Relaxed structures from a DFT study of Ge on Si's site at the C core of the basal 90° Shockley partial in SiC (P63mc)

They can include metastable forms and reference structures, such as a clean host or a free molecule. Learned potentials proposed many of the starting structures, and made any amorphous part.

The defect in the dipole's cell (C448GeSi447, charge -2), relaxed in r2SCAN:
896
Lattice="19.5527 -20.1928 -1.5565 17.7566 20.1928 1.5522 0 0 12.3107" pbc="T T T"
C 8.883 -5.491 -0.051
Si 8.856 -2.338 -0.1
C 17.576 -17.965 -0.012
Si 19.371 -17.344 -0.006
C 19.454 -15.449 -0.008
Si 15.94 -14.792 -0.01
Si 21.246 -14.828 -0.008
C 15.97 -12.902 -0.011
C 21.284 -12.923 -0.011
Si 14.206 -12.269 -0.012
Si 19.514 -12.288 -0.011
Si 24.856 -12.317 -0.017
C 14.204 -10.397 -0.014
C 19.521 -10.396 -0.012
C 24.866 -10.401 -0.014
Si 12.428 -9.779 -0.014
Si 17.742 -9.763 -0.013
Si 23.085 -9.759 -0.013
Si 28.434 -9.765 -0.016
C 12.409 -7.908 -0.019
C 17.721 -7.872 -0.014
C 23.077 -7.846 -0.012
C 28.442 -7.833 -0.01
Si 8.883 -7.335 -0.03
Si 14.167 -7.269 -0.016
Si 19.489 -7.24 -0.013
Si 24.859 -7.201 -0.01
Si 30.234 -7.208 -0.018
C 14.126 -5.398 -0.016
C 19.439 -5.351 -0.014
C 24.831 -5.287 -0.006
C 30.259 -5.289 -0.021
Si 5.409 -4.808 -0.009
Si 10.626 -4.819 -0.033
Si 15.868 -4.74 -0.015
Si 21.202 -4.707 -0.014
Si 32.08 -4.691 -0.011
Si 26.619 -4.62 0.029
C 10.6 -2.974 -0.039
C 5.484 -2.928 0
C 15.773 -2.854 -0.013
C 21.092 -2.812 -0.017
C 32.16 -2.784 -0.016
Si 3.788 -2.235 0.023
Si 13.973 -2.24 -0.021
Si 19.268 -2.197 -0.014
Si 24.645 -2.117 0.008
Si 30.374 -2.108 -0.029
C 13.789 -0.363 0.012
C 19.07 -0.312 -0.012
C 36.004 -0.304 -0.003
C 26.566 -2.685 0.089
C 4.041 -0.351 0.081
Si 5.985 0.206 0.138
Si 27.173 0.538 0.368
Si 9.305 0.194 1.293
C 8.039 -3.077 1.438
Si 25.084 0.535 1.399
C 20.226 -17.981 1.537
C 22.119 -15.468 1.534
C 16.806 -15.431 1.528
Si 23.924 -14.859 1.527
Si 18.585 -14.808 1.529
C 13.327 -12.88 1.528
C 18.623 -12.911 1.527
C 23.954 -12.942 1.524
Si 16.857 -12.278 1.526
Si 22.181 -12.299 1.527
C 11.549 -10.407 1.525
C 16.859 -10.396 1.525
C 22.192 -10.396 1.527
C 27.54 -10.41 1.523
Si 9.773 -9.799 1.524
Si 15.083 -9.769 1.525
Si 20.409 -9.762 1.527
Si 25.762 -9.759 1.525
C 9.763 -7.939 1.515
C 15.062 -7.889 1.522
C 20.392 -7.862 1.526
C 25.763 -7.834 1.528
Si 11.522 -7.301 1.519
Si 16.822 -7.251 1.524
Si 22.168 -7.227 1.527
Si 27.549 -7.191 1.533
C 6.243 -5.471 1.529
C 11.495 -5.441 1.516
C 16.772 -5.369 1.524
C 22.121 -5.332 1.527
C 27.557 -5.269 1.545
Si 8.018 -4.891 1.487
Si 13.229 -4.767 1.518
Si 18.525 -4.724 1.524
Si 23.893 -4.677 1.53
Si 29.384 -4.657 1.532
C 13.149 -2.884 1.523
C 18.416 -2.832 1.524
C 23.78 -2.783 1.531
C 29.454 -2.759 1.532
Si 11.36 -2.28 1.503
Si 16.606 -2.213 1.526
Si 21.942 -2.176 1.526
Si 33.115 -2.174 1.528
C 16.405 -0.328 1.543
C 21.703 -0.293 1.523
C 33.355 -0.28 1.501
Si 19.902 0.328 1.529
Si 35.158 0.336 1.526
Si 29.925 0.395 1.523
C 8.963 2.107 1.463
C 14.398 2.179 1.541
C 19.735 2.22 1.532
C 24.916 2.386 1.547
Si 10.752 2.741 1.523
Si 16.159 2.818 1.535
Si 21.475 2.865 1.533
Si 31.858 2.896 1.544
C 5.25 4.689 1.543
C 10.692 4.658 1.527
C 16.075 4.712 1.535
C 21.402 4.749 1.541
C 31.921 4.782 1.543
Si 7.062 5.296 1.514
Si 12.47 5.308 1.53
Si 17.841 5.353 1.537
Si 23.151 5.404 1.549
Si 28.429 5.461 1.547
C 7.078 7.226 1.529
C 12.446 7.226 1.536
C 17.802 7.25 1.54
C 23.122 7.282 1.547
C 28.428 7.324 1.542
Si 10.656 7.85 1.536
Si 16.015 7.867 1.539
Si 21.344 7.887 1.543
Si 26.653 7.92 1.548
C 10.659 9.773 1.541
C 16.008 9.764 1.543
C 21.329 9.763 1.543
C 26.645 9.778 1.54
Si 14.23 10.4 1.542
Si 19.559 10.396 1.543
Si 24.869 10.389 1.542
C 14.251 12.308 1.546
C 19.57 12.285 1.546
C 24.866 12.253 1.54
Si 16.04 12.929 1.547
Si 21.347 12.9 1.546
C 21.385 14.778 1.55
C 2.879 -2.875 1.553
Si 6.367 -2.365 1.56
Si 27.662 -2.094 1.605
C 11.123 -0.41 1.558
C 1.334 -0.319 1.558
Si 3.152 0.295 1.573
Si 14.567 0.281 1.554
C 3.348 2.189 1.56
C 30.084 2.289 1.557
Si 5.185 2.777 1.555
Si 26.666 2.993 1.599
C 26.669 4.847 1.572
C 16.092 14.823 1.551
Si 17.89 15.449 1.553
C 17.998 17.344 1.561
Si 16.253 17.994 1.555
C 28.156 -0.239 1.736
C 6.714 -0.539 1.827
C 8.25 -0.539 2.601
Si 8.79 -2.362 2.944
C 8.877 -5.495 3.041
Si 10.61 -4.821 3.047
Si 24.687 -2.121 3.04
C 24.42 -0.238 2.995
C 30.817 -0.249 3.014
Si 22.564 0.36 3.04
Si 7.946 2.714 2.994
C 7.953 4.644 3.04
C 17.57 -17.963 3.067
Si 19.364 -17.341 3.072
C 19.451 -15.447 3.069
Si 15.951 -14.779 3.068
Si 21.242 -14.824 3.069
C 15.977 -12.895 3.067
C 21.282 -12.92 3.066
Si 14.209 -12.271 3.067
Si 19.512 -12.288 3.067
Si 24.857 -12.316 3.061
C 14.206 -10.4 3.065
C 19.52 -10.395 3.066
C 24.867 -10.401 3.064
Si 12.43 -9.784 3.062
Si 17.741 -9.764 3.065
Si 23.086 -9.759 3.065
Si 28.434 -9.764 3.064
C 12.414 -7.917 3.054
C 17.72 -7.873 3.063
C 23.077 -7.847 3.065
C 28.442 -7.832 3.073
Si 8.883 -7.341 3.056
Si 14.169 -7.273 3.057
Si 19.488 -7.241 3.064
Si 24.859 -7.202 3.066
Si 30.234 -7.208 3.075
C 14.128 -5.399 3.054
C 19.437 -5.352 3.064
C 24.834 -5.291 3.066
C 30.261 -5.29 3.083
Si 5.403 -4.821 3.079
Si 15.868 -4.74 3.06
Si 21.2 -4.709 3.064
Si 32.086 -4.698 3.074
Si 26.623 -4.623 3.074
C 5.476 -2.949 3.101
C 10.564 -2.936 3.053
C 15.768 -2.85 3.063
C 21.086 -2.817 3.063
C 32.179 -2.803 3.079
C 26.575 -2.69 3.076
Si 3.776 -2.25 3.095
Si 13.966 -2.241 3.063
Si 19.266 -2.199 3.063
Si 30.412 -2.112 3.069
C 3.953 -0.352 3.127
C 13.705 -0.362 3.116
C 19.06 -0.315 3.061
C 35.992 -0.302 3.078
Si 11.809 0.216 3.143
Si 0.499 0.319 3.097
Si 17.256 0.311 3.067
Si 32.561 0.361 3.052
C 6.063 2.127 3.088
C 11.67 2.121 3.086
C 17.084 2.205 3.069
C 22.363 2.246 3.074
C 32.709 2.256 3.077
C 27.529 2.378 3.146
Si 2.488 2.825 3.099
Si 13.457 2.776 3.077
Si 18.833 2.843 3.069
Si 24.076 2.93 3.097
Si 34.484 2.872 3.077
Si 29.279 3.001 3.092
C 13.382 4.681 3.073
C 18.748 4.731 3.075
C 24.036 4.801 3.098
C 29.302 4.853 3.082
Si 9.762 5.271 3.062
Si 15.159 5.331 3.075
Si 20.505 5.373 3.078
Si 25.786 5.447 3.106
Si 31.072 5.44 3.082
C 9.76 7.207 3.074
C 15.125 7.238 3.078
C 20.467 7.262 3.081
C 25.773 7.312 3.091
Si 7.979 7.856 3.071
Si 13.334 7.856 3.077
Si 18.686 7.877 3.079
Si 23.997 7.906 3.085
Si 29.312 7.925 3.082
C 13.333 9.767 3.081
C 18.673 9.764 3.081
C 23.984 9.769 3.081
Si 11.554 10.416 3.08
Si 16.899 10.398 3.081
Si 22.211 10.389 3.082
C 11.568 12.343 3.084
C 16.917 12.296 3.085
C 22.212 12.264 3.084
Si 13.366 12.95 3.084
Si 18.699 12.918 3.086
Si 23.986 12.866 3.08
C 18.749 14.805 3.091
C 13.409 14.851 3.086
Si 20.537 15.427 3.092
Si 15.22 15.466 3.089
C 15.323 17.365 3.091
Si 18.908 17.978 3.101
Si 5.753 0.23 3.187
Si 27.878 0.565 3.441
Si 8.317 0.2 4.355
C 8.047 -3.016 4.533
Si 29.969 0.542 4.472
C 8.793 2.078 4.529
C 20.221 -17.978 4.61
Si 22.032 -17.36 4.616
C 22.116 -15.463 4.607
C 16.804 -15.433 4.607
Si 23.92 -14.852 4.603
Si 18.585 -14.809 4.609
C 13.324 -12.887 4.606
C 18.623 -12.912 4.607
C 23.953 -12.938 4.6
Si 16.857 -12.278 4.607
Si 22.179 -12.297 4.604
C 11.552 -10.408 4.603
C 16.859 -10.395 4.605
C 22.191 -10.395 4.604
C 27.539 -10.411 4.601
Si 9.774 -9.806 4.602
Si 15.083 -9.768 4.603
Si 20.41 -9.761 4.604
Si 25.762 -9.758 4.603
C 9.767 -7.95 4.592
C 15.061 -7.887 4.599
C 20.394 -7.86 4.603
C 25.761 -7.832 4.606
Si 11.526 -7.315 4.589
Si 16.822 -7.251 4.601
Si 22.17 -7.224 4.604
Si 27.544 -7.182 4.612
C 6.252 -5.468 4.61
C 11.505 -5.457 4.58
C 16.772 -5.369 4.6
C 22.128 -5.327 4.603
C 27.535 -5.245 4.624
Si 8.018 -4.869 4.573
Si 13.243 -4.789 4.596
Si 18.525 -4.725 4.602
Si 23.905 -4.671 4.603
Si 29.339 -4.606 4.608
C 2.877 -2.869 4.634
C 13.179 -2.913 4.599
C 18.416 -2.833 4.601
C 23.815 -2.768 4.594
C 29.337 -2.631 4.604
Si 11.403 -2.36 4.615
Si 6.367 -2.301 4.635
Si 16.611 -2.214 4.601
Si 21.956 -2.174 4.594
Si 33.124 -2.174 4.61
C 1.344 -0.318 4.647
C 16.423 -0.329 4.603
C 21.709 -0.294 4.569
C 33.354 -0.282 4.607
Si 14.604 0.287 4.61
Si 19.908 0.328 4.586
Si 35.153 0.337 4.618
Si 25.124 0.386 4.596
C 3.36 2.188 4.644
C 14.413 2.182 4.605
C 19.734 2.221 4.605
C 24.963 2.284 4.629
C 30.142 2.392 4.621
Si 10.688 2.674 4.596
Si 5.203 2.776 4.642
Si 16.171 2.823 4.607
Si 21.471 2.865 4.61
Si 31.892 2.939 4.618
C 10.657 4.618 4.607
C 5.255 4.686 4.624
C 16.08 4.715 4.612
C 21.401 4.751 4.617
C 26.666 4.834 4.648
C 31.941 4.81 4.619
Si 7.066 5.289 4.597
Si 12.454 5.29 4.609
Si 17.845 5.356 4.614
Si 23.145 5.417 4.625
Si 28.429 5.45 4.631
C 7.08 7.221 4.608
C 12.438 7.215 4.614
C 17.804 7.252 4.618
C 23.119 7.29 4.624
C 28.429 7.317 4.623
Si 10.653 7.85 4.612
Si 16.016 7.868 4.616
Si 21.342 7.89 4.621
Si 26.654 7.918 4.626
C 10.659 9.772 4.618
C 16.008 9.765 4.619
C 21.328 9.765 4.621
C 26.645 9.775 4.618
Si 14.23 10.402 4.619
Si 19.558 10.396 4.621
Si 24.869 10.385 4.62
C 24.865 12.25 4.618
C 14.25 12.311 4.622
C 19.568 12.284 4.625
Si 16.04 12.929 4.624
Si 21.344 12.897 4.624
C 16.091 14.824 4.627
C 21.38 14.773 4.63
Si 17.889 15.45 4.63
C 17.995 17.347 4.638
Si 16.249 17.994 4.633
Si 27.382 -2.065 4.671
C 6.563 -0.406 4.741
Si 3.168 0.295 4.678
Si 26.672 2.974 4.673
C 11.017 -0.532 4.812
C 26.899 -0.233 4.797
C 9.477 -0.557 5.552
Si 8.971 -2.386 5.997
C 17.575 -17.965 6.144
C 19.453 -15.449 6.148
Si 15.94 -14.793 6.145
Si 21.245 -14.826 6.149
C 15.971 -12.903 6.144
C 21.283 -12.922 6.145
Si 14.207 -12.27 6.143
Si 19.513 -12.288 6.145
Si 24.855 -12.316 6.139
C 14.205 -10.399 6.142
C 19.521 -10.396 6.143
C 24.866 -10.401 6.142
Si 12.429 -9.784 6.142
Si 17.742 -9.763 6.142
Si 23.085 -9.759 6.143
Si 28.434 -9.764 6.14
C 12.412 -7.914 6.137
C 17.721 -7.872 6.14
C 23.077 -7.846 6.143
C 28.442 -7.832 6.146
Si 8.884 -7.35 6.128
Si 14.169 -7.275 6.14
Si 19.489 -7.24 6.141
Si 24.858 -7.201 6.145
Si 30.234 -7.208 6.138
C 8.888 -5.508 6.106
C 14.13 -5.402 6.139
C 19.439 -5.351 6.14
C 24.831 -5.288 6.149
C 30.259 -5.289 6.134
Si 10.643 -4.882 6.137
Si 5.405 -4.812 6.146
Si 15.873 -4.743 6.14
Si 21.203 -4.707 6.14
Si 32.08 -4.69 6.144
C 10.654 -3.058 6.141
C 15.78 -2.855 6.141
C 21.095 -2.812 6.135
C 32.16 -2.784 6.14
Si 13.989 -2.248 6.143
Si 19.274 -2.198 6.137
Si 30.374 -2.108 6.126
C 13.809 -0.361 6.149
C 19.084 -0.313 6.132
C 24.241 -0.262 6.099
C 30.639 -0.216 6.078
Si 17.273 0.312 6.137
Si 22.497 0.35 6.122
Si 32.493 0.372 6.125
C 11.704 2.122 6.119
C 17.09 2.206 6.143
C 22.353 2.245 6.145
Si 7.961 2.712 6.114
Si 13.478 2.791 6.136
Si 18.837 2.842 6.146
C 7.96 4.643 6.136
C 13.39 4.69 6.147
Si 9.763 5.277 6.144
Si 15.165 5.337 6.149
C 9.76 7.211 6.15
Si 7.979 7.857 6.149
Si 19.369 -17.343 6.15
Si 26.619 -4.62 6.184
C 5.477 -2.932 6.156
C 26.566 -2.685 6.244
Si 3.781 -2.24 6.179
Si 24.645 -2.117 6.163
C 4.031 -0.347 6.24
C 35.997 -0.304 6.15
Si 12.002 0.223 6.19
Si 0.485 0.322 6.169
C 6.094 2.14 6.201
C 32.697 2.258 6.156
C 27.518 2.354 6.225
Si 24.07 2.934 6.151
Si 29.27 2.949 6.175
Si 34.48 2.869 6.16
C 18.751 4.731 6.153
C 24.033 4.802 6.157
C 29.296 4.821 6.168
Si 20.507 5.373 6.156
Si 25.786 5.444 6.18
Si 31.065 5.428 6.16
C 15.128 7.241 6.154
C 20.468 7.261 6.159
C 25.773 7.31 6.167
Si 13.336 7.856 6.152
Si 18.687 7.878 6.157
Si 23.996 7.904 6.163
Si 29.313 7.925 6.159
C 13.335 9.765 6.156
C 18.673 9.764 6.16
C 23.984 9.767 6.16
Si 11.556 10.412 6.157
Si 16.899 10.398 6.159
Si 22.212 10.39 6.16
C 11.574 12.332 6.162
C 16.916 12.297 6.163
C 22.215 12.266 6.162
Si 13.368 12.947 6.163
Si 18.698 12.918 6.164
Si 23.991 12.865 6.159
C 13.414 14.847 6.168
C 18.747 14.806 6.169
Si 20.535 15.429 6.171
Si 15.222 15.465 6.168
C 15.327 17.363 6.171
Si 18.905 17.979 6.182
Si 5.92 0.239 6.316
Si 27.173 0.538 6.524
Si 9.435 0.19 7.408
C 8.066 -3.03 7.541
Si 8.028 -4.872 7.627
Si 25.083 0.534 7.555
C 8.984 2.089 7.589
C 20.226 -17.981 7.693
C 22.118 -15.468 7.69
C 16.806 -15.431 7.684
Si 23.924 -14.859 7.686
Si 18.586 -14.808 7.685
C 13.327 -12.88 7.683
C 18.623 -12.912 7.683
C 23.954 -12.942 7.681
Si 16.857 -12.278 7.682
Si 22.181 -12.299 7.683
C 11.551 -10.407 7.683
C 16.86 -10.396 7.681
C 22.191 -10.396 7.682
C 27.54 -10.409 7.678
Si 9.773 -9.802 7.682
Si 15.084 -9.77 7.681
Si 20.409 -9.763 7.682
Si 25.761 -9.758 7.681
C 9.765 -7.942 7.673
C 15.063 -7.89 7.678
C 20.392 -7.863 7.681
C 25.762 -7.833 7.684
Si 11.529 -7.315 7.683
Si 16.823 -7.252 7.679
Si 22.168 -7.227 7.682
Si 27.549 -7.191 7.689
C 6.253 -5.461 7.68
C 11.509 -5.461 7.685
C 16.776 -5.371 7.678
C 22.121 -5.332 7.682
C 27.557 -5.269 7.7
Si 13.241 -4.778 7.679
Si 18.528 -4.725 7.679
Si 23.893 -4.678 7.685
Si 29.384 -4.657 7.687
C 2.871 -2.876 7.703
C 13.176 -2.894 7.682
C 18.425 -2.834 7.676
C 23.781 -2.783 7.686
C 29.454 -2.759 7.688
Si 6.37 -2.357 7.699
Si 11.4 -2.304 7.674
Si 16.622 -2.214 7.679
Si 21.943 -2.176 7.681
Si 33.114 -2.174 7.684
C 11.206 -0.425 7.709
C 1.317 -0.318 7.706
C 16.45 -0.329 7.673
C 21.704 -0.294 7.678
C 33.354 -0.28 7.657
Si 3.124 0.301 7.724
Si 14.64 0.288 7.685
Si 19.904 0.327 7.683
Si 35.156 0.336 7.682
Si 29.926 0.395 7.679
C 3.34 2.195 7.709
C 14.419 2.185 7.673
C 19.735 2.22 7.687
C 30.084 2.289 7.713
C 24.916 2.386 7.703
Si 10.777 2.749 7.654
Si 5.175 2.796 7.708
Si 16.173 2.824 7.681
Si 21.475 2.864 7.689
Si 31.859 2.896 7.7
C 5.245 4.699 7.697
C 10.695 4.661 7.679
C 16.081 4.718 7.689
C 21.403 4.749 7.696
C 26.669 4.847 7.728
C 31.922 4.781 7.699
Si 7.061 5.296 7.674
Si 12.475 5.313 7.689
Si 17.846 5.357 7.691
Si 23.151 5.404 7.704
Si 28.429 5.461 7.703
C 7.078 7.226 7.686
C 12.447 7.229 7.692
C 17.804 7.252 7.695
C 23.122 7.282 7.703
C 28.429 7.324 7.698
Si 10.656 7.851 7.69
Si 16.017 7.869 7.694
Si 21.345 7.887 7.699
Si 26.653 7.918 7.704
C 10.659 9.774 7.695
C 16.009 9.765 7.697
C 21.33 9.763 7.699
C 26.645 9.775 7.697
Si 14.23 10.401 7.697
Si 19.559 10.396 7.699
Si 24.868 10.384 7.698
C 24.865 12.247 7.696
C 14.25 12.309 7.701
C 19.57 12.285 7.702
Si 16.039 12.928 7.702
Si 21.347 12.898 7.702
C 16.091 14.822 7.706
C 21.383 14.777 7.705
Si 17.887 15.448 7.708
C 17.992 17.344 7.715
Si 16.249 17.994 7.71
Si 27.662 -2.094 7.761
Si 26.666 2.992 7.755
C 6.743 -0.524 7.924
C 28.156 -0.239 7.892
C 8.29 -0.534 8.669
Si 8.811 -2.348 9.09
Si 7.935 2.685 9.143
C 17.571 -17.964 9.224
Si 19.367 -17.343 9.229
C 19.451 -15.448 9.225
Si 15.951 -14.779 9.223
Si 21.244 -14.826 9.226
C 15.977 -12.895 9.223
C 21.282 -12.922 9.222
Si 14.209 -12.271 9.223
Si 19.513 -12.288 9.223
Si 24.859 -12.32 9.217
C 14.206 -10.4 9.221
C 19.52 -10.396 9.221
C 24.868 -10.402 9.22
Si 12.431 -9.784 9.221
Si 17.742 -9.764 9.221
Si 23.086 -9.76 9.221
Si 28.434 -9.764 9.22
C 12.417 -7.919 9.218
C 17.72 -7.873 9.219
C 23.077 -7.847 9.221
C 28.442 -7.832 9.229
Si 8.883 -7.329 9.208
Si 14.171 -7.272 9.217
Si 19.488 -7.241 9.22
Si 24.859 -7.202 9.222
Si 30.234 -7.208 9.23
C 8.877 -5.477 9.187
C 14.134 -5.402 9.214
C 19.437 -5.353 9.22
C 24.833 -5.291 9.222
C 30.261 -5.29 9.239
Si 5.404 -4.816 9.228
Si 10.616 -4.809 9.206
Si 15.874 -4.741 9.217
Si 21.2 -4.709 9.22
Si 32.086 -4.698 9.23
Si 26.622 -4.623 9.229
C 5.475 -2.948 9.233
C 10.572 -2.934 9.194
C 15.788 -2.855 9.216
C 21.087 -2.817 9.219
C 32.179 -2.803 9.235
C 26.574 -2.689 9.232
Si 3.772 -2.248 9.238
Si 13.995 -2.235 9.223
Si 19.268 -2.2 9.22
Si 24.686 -2.121 9.196
Si 30.412 -2.112 9.225
C 13.833 -0.356 9.203
C 19.063 -0.316 9.217
C 35.99 -0.302 9.233
C 24.418 -0.238 9.152
C 30.818 -0.249 9.17
Si 17.26 0.309 9.223
Si 22.56 0.359 9.198
Si 32.561 0.361 9.208
C 6.049 2.131 9.22
C 11.739 2.113 9.153
C 17.082 2.205 9.224
C 22.361 2.246 9.231
C 32.709 2.256 9.233
Si 13.484 2.787 9.215
Si 18.831 2.842 9.225
Si 34.485 2.871 9.234
Si 29.279 3.001 9.248
C 7.958 4.628 9.19
C 13.394 4.691 9.226
C 18.749 4.731 9.23
C 29.302 4.852 9.238
Si 9.762 5.277 9.216
Si 15.166 5.337 9.23
Si 20.505 5.373 9.234
Si 31.072 5.44 9.237
C 9.758 7.213 9.224
C 15.129 7.243 9.233
C 20.467 7.262 9.237
C 25.773 7.311 9.247
Si 7.979 7.858 9.226
Si 13.337 7.859 9.233
Si 18.686 7.878 9.235
Si 23.996 7.905 9.242
Si 29.312 7.924 9.238
C 13.334 9.769 9.236
C 18.673 9.764 9.237
C 23.984 9.769 9.238
Si 11.554 10.416 9.236
Si 16.899 10.398 9.237
Si 22.212 10.391 9.238
C 11.568 12.343 9.24
C 16.917 12.296 9.24
C 22.215 12.268 9.239
Si 13.366 12.949 9.239
Si 18.698 12.917 9.242
Si 23.991 12.871 9.235
C 18.747 14.805 9.246
C 13.409 14.851 9.241
Si 20.534 15.426 9.246
Si 15.219 15.466 9.245
C 15.321 17.365 9.247
C 3.93 -0.352 9.251
Si 5.727 0.239 9.284
Si 11.978 0.213 9.256
Si 0.496 0.319 9.254
C 27.529 2.378 9.302
Si 2.487 2.825 9.256
Si 24.075 2.929 9.253
C 24.035 4.8 9.254
Si 25.786 5.446 9.262
Si 18.9 17.978 9.254
Si 27.877 0.565 9.597
Si 8.307 0.153 10.566
Si 29.969 0.542 10.627
C 9.765 -7.939 10.745
Si 11.524 -7.299 10.749
C 11.502 -5.439 10.74
Si 8.015 -4.847 10.723
Si 13.241 -4.77 10.75
C 8.036 -3 10.668
C 13.173 -2.908 10.747
C 23.814 -2.767 10.75
Si 11.392 -2.247 10.74
C 11.292 -0.452 10.739
C 21.703 -0.294 10.728
Si 19.9 0.326 10.748
C 8.728 2.035 10.685
Ge 10.68 2.621 10.738
C 20.227 -17.98 10.767
C 22.119 -15.468 10.764
C 16.804 -15.433 10.763
Si 23.925 -14.86 10.758
Si 18.585 -14.81 10.764
C 13.324 -12.886 10.762
C 18.623 -12.912 10.762
C 23.954 -12.943 10.756
Si 16.857 -12.278 10.762
Si 22.181 -12.3 10.76
C 11.55 -10.406 10.759
C 16.859 -10.395 10.761
C 22.192 -10.396 10.76
C 27.539 -10.411 10.755
Si 9.774 -9.799 10.757
Si 15.083 -9.767 10.759
Si 20.41 -9.762 10.76
Si 25.762 -9.758 10.758
C 15.062 -7.887 10.757
C 20.394 -7.861 10.759
C 25.761 -7.832 10.762
Si 16.822 -7.251 10.758
Si 22.17 -7.225 10.76
Si 27.544 -7.182 10.767
C 6.251 -5.462 10.76
C 16.773 -5.37 10.758
C 22.128 -5.327 10.759
C 27.535 -5.245 10.779
Si 18.525 -4.725 10.759
Si 23.904 -4.67 10.759
Si 29.339 -4.606 10.764
C 2.883 -2.868 10.785
C 18.419 -2.834 10.759
C 29.337 -2.631 10.76
Si 6.354 -2.287 10.766
Si 16.613 -2.215 10.761
Si 21.953 -2.174 10.752
Si 33.125 -2.175 10.766
Si 27.382 -2.065 10.827
C 6.479 -0.408 10.793
C 1.347 -0.319 10.8
C 16.427 -0.33 10.766
C 33.355 -0.282 10.764
Si 3.18 0.287 10.831
Si 14.603 0.278 10.768
Si 35.155 0.337 10.776
Si 25.124 0.386 10.751
C 3.364 2.183 10.796
C 14.408 2.18 10.763
C 19.729 2.22 10.763
C 24.963 2.284 10.784
C 30.142 2.392 10.776
Si 5.209 2.761 10.797
Si 16.165 2.819 10.764
Si 21.467 2.864 10.767
Si 31.892 2.939 10.773
Si 26.672 2.974 10.829
C 5.258 4.678 10.779
C 10.661 4.668 10.756
C 16.081 4.714 10.767
C 21.399 4.75 10.773
C 26.666 4.834 10.804
C 31.941 4.81 10.775
Si 7.071 5.277 10.752
Si 12.458 5.296 10.763
Si 17.844 5.354 10.77
Si 23.144 5.417 10.781
Si 28.429 5.451 10.786
C 7.082 7.216 10.762
C 12.443 7.222 10.769
C 17.804 7.251 10.773
C 23.118 7.29 10.78
C 28.428 7.318 10.779
Si 10.654 7.848 10.767
Si 16.017 7.869 10.772
Si 21.342 7.891 10.776
Si 26.653 7.919 10.783
C 10.659 9.772 10.773
C 16.009 9.766 10.775
C 21.328 9.766 10.777
C 26.645 9.776 10.774
Si 14.23 10.403 10.775
Si 19.558 10.396 10.777
Si 24.87 10.389 10.775
C 14.25 12.311 10.778
C 19.569 12.284 10.78
C 24.867 12.255 10.773
Si 16.039 12.93 10.779
Si 21.345 12.898 10.779
C 16.091 14.824 10.783
C 21.381 14.774 10.782
Si 17.889 15.45 10.786
C 17.994 17.347 10.793
Si 16.248 17.994 10.788
C 26.898 -0.233 10.952
C 8.79 -0.566 12.105
C 30.639 -0.216 12.234
C 24.24 -0.262 12.254
Si 11.935 0.206 12.281
Si 0.497 0.319 12.327
Si 17.249 0.309 12.308
Si 22.496 0.35 12.278
Si 32.494 0.372 12.281
C 11.721 2.107 12.342
C 17.078 2.204 12.306
C 22.353 2.245 12.301
C 32.697 2.258 12.311
Si 7.948 2.69 12.277
Si 2.488 2.826 12.329
Si 13.471 2.781 12.302
Si 18.83 2.839 12.305
Si 24.07 2.934 12.306
Si 29.27 2.949 12.33
Si 34.481 2.869 12.315
C 7.962 4.635 12.29
C 13.388 4.686 12.302
C 18.748 4.728 12.309
C 24.033 4.803 12.312
C 29.296 4.822 12.324
Si 9.763 5.278 12.298
Si 15.161 5.334 12.304
Si 20.505 5.372 12.312
Si 25.786 5.445 12.335
Si 31.065 5.429 12.315
C 9.759 7.214 12.308
C 15.128 7.24 12.309
C 20.467 7.261 12.315
C 25.772 7.31 12.323
Si 7.98 7.856 12.304
Si 13.336 7.857 12.307
Si 18.685 7.877 12.313
Si 23.996 7.905 12.319
Si 29.312 7.926 12.315
C 13.335 9.766 12.312
C 18.673 9.764 12.315
C 23.985 9.77 12.315
Si 11.556 10.411 12.313
Si 16.899 10.398 12.315
Si 22.212 10.392 12.316
C 11.574 12.331 12.317
C 16.917 12.297 12.318
C 22.216 12.268 12.317
Si 13.368 12.947 12.319
Si 18.699 12.919 12.319
Si 23.991 12.872 12.314
C 13.415 14.847 12.323
C 18.749 14.807 12.323
Si 20.538 15.431 12.325
Si 15.223 15.465 12.323
C 15.329 17.363 12.328
Si 18.91 17.979 12.336
C 6.098 2.122 12.358
C 27.518 2.354 12.38
